r²SCAN run on Be15Cu2Nb2 (R-3m) finished: magnetic moment per atom = 0.00 μB/atom
HSE run on H2Mg5O6 (P-3m1) finished: calculated band gap = 6.01 eV
r²SCAN run on C4MgSc3 (Immm) finished: magnetic moment per atom = 0.00 μB/atom
r²SCAN run on BC2Y2 (I4/mmm), (110) facet finished: work function φ = 2.53 eV